compound  space group  system  functional  remark  result
orthorhombic ZnH(OH)  Pnma  -  r²SCAN  -  density ρ 3.49 g/cm^3; formation energy ΔE_cp relative to the most competing phases 86 meV atom⁻¹; cohesive energy of the solid 2.98 eV/atom
orthorhombic Ni11Pt20Cu4Au4Zn3 (1 0 0)  Cmmm  -  PET-MAD, on structures that it relaxed and DFT didn't  on (100), next to Au  energy barrier for dissociating gaseous H2O on the surface from a machine learning force field (MLFF), with structures optimised by the same model 1.49 eV; activation energy for H2O* dissociation (ML potential energies and geometries) 1.68 eV; transition-state energy for H2O dissociation (MLIP energies and geometries) 1.49 eV; dissociative adsorption energy of H2O with fragments on neighboring sites, relaxed and evaluated with a machine-learned potential 1.06 eV
tetragonal PbBiAl2O5F  P42/m  -  r²SCAN  -  calculated band gap E_g 2.80 eV
rhombohedral ScIn3S6 (scandium indium sulfide)  R3  -  HSE  -  calculated lowest direct bandgap 2.43 eV; calculated E_g (with SOC) 2.30 eV
orthorhombic MgInSnAs3 (magnesium indium tin arsenide)  Imm2  (1 0 7)-oriented surface  r2SCAN+rVV10  may be polar  surface formation energy 0.83 J/m2
monoclinic LiMgCd3Zn3InS9  Pm  -  r2SCAN+rVV10  -  shear modulus of elasticity 18 GPa; Young modulus 48 GPa
trigonal Sc-Fe-Os-Al compound ScFeOs2Al2  P-3m1  -  r²SCAN  -  √⟨v_F²⟩ 4.86 10⁵ m/s; ħω_p,a 3.75 eV; ω_p,b 3.75 eV; plasma frequency for light polarized along c 2.68 eV
trigonal LuBiAsCl3  P-3  hydrogen interstitial  r2SCAN+rVV10, against HSE06's band edges  -  donor energy level below the bottom of the conduction band 1.61 eV; H⁺ interstitial formation energy at the valence band edge 0.98 eV
tetragonal ZnGa2GeAs4  I-42m  -  r²SCAN  -  shear modulus of elasticity 46 GPa; Young modulus 113 GPa
tetragonal Ni-Sn compound Ni5Sn12  P4/mmm  -  r²SCAN  -  shear modulus of elasticity 35 GPa; Young modulus 92 GPa
ilmenite nickel titanate  -  -  HSE  -  calculated band gap E_g 4.40 eV
rhombohedral Ba3Ge2Te6  R-3c  -  HSE  -  volume 40.4 Å³/atom
trigonal BiRhWO6 (bismuth rhodium tungsten oxide)  P3  -  r²SCAN  -  volume 13.1 Å³/atom
hexagonal VRe4C3 (vanadium rhenium carbide)  P-6m2  -  r²SCAN  -  magnetization M 0.00 Bohr magnetons per atom
La2Ni2Zn  Immm  -  r²SCAN  -  formation energy -0.32 eV/atom
monoclinic Ba2Ag(PO4)2  C2/m  -  r²SCAN  -  maximum local moment m_max 0.44 μ_B; magnetization 0.00 T; magnetic energy difference ΔE = E_other − E_FM (lowest-energy other order) -41 meV per magnetic atom
monoclinic Sr3Si2O7  P21/c  -  G0W0 from r2SCAN  -  bandgap calculated with G0W0 7.05 eV
trigonal Sc7As3Se  P3m1  -  r²SCAN  -  volume 22.7 Å³/atom
Na3Al2H9  P63/m  (10-10) surface  band alignment in G0W0 (on r2SCAN's bands)  about 1.6 eV more on a face of like energy  G₀W₀ ionization energy (IE) of the lowest-energy facet 6.13 eV; depth of the G0W0 conduction band minimum below the vacuum level at the most stable surface 0.57 eV
monoclinic Sr-Pd compound Sr3Pd  P21/c  -  r2SCAN+rVV10  -  density ρ 3.95 g/cm^3; cohesive energy of the solid 2.90 eV/atom; electronic density of states at the Fermi level N(E_F) 0.578 per eV per atom
Cs3Bi5O9  P31m  -  HSE  -  calculated lowest direct bandgap 3.09 eV
orthorhombic Pr-Os compound PrOs2  Ama2  -  RPBE  −1.41 eV on another face  E_ads(N) from RPBE -1.04 eV
orthorhombic CALYO (CaYAlO4)  Pnma  -  r²SCAN  -  volume 13.7 Å³/atom
orthorhombic TiWMnCo3Ge3 (0 1 0)  Pmn21  -  r²SCAN  on (010), N next to Co and Mn, H to Co  E_a(NH3* dissociation, r2SCAN) 0.51 eV; transition-state energy E_TS for dissociative adsorption of NH3 (r²SCAN) -0.42 eV
ZnBeSi2N4  I-4  -  HSE  -  volume 9.3 Å³/atom
orthorhombic titanium monosulfide (TiS)  Pmmn  -  r2SCAN+rVV10  -  magnetization M 0.00 Bohr magnetons per atom
trigonal Ca7Mn16ZnAs16 (calcium manganese zinc arsenide)  P3m1  -  HSE  -  calculated band gap E_g 0.48 eV
2H-TaTe2  P63/mmc  -  HSE  -  calculated lowest direct bandgap 0.43 eV
monoclinic Ta7N9 (tantalum nitride)  C2/m  (0 1 0)-oriented surface  r²SCAN  -  work function 3.16 eV
Tl2Ag5O6  P-31m  -  r²SCAN  -  magnetization M 0.00 Bohr magnetons per atom
orthorhombic GeTe3 (0 2 1)  Pmm2  -  r2SCAN+rVV10  -  surface formation energy 0.22 J/m2
tetragonal ThMnAsN  P4/nmm  -  r²SCAN  -  maximum local moment m_max 3.89 μ_B; magnetization 0.00 T; magnetic energy difference ΔE = E_other − E_FM (lowest-energy other order) -473 meV per magnetic atom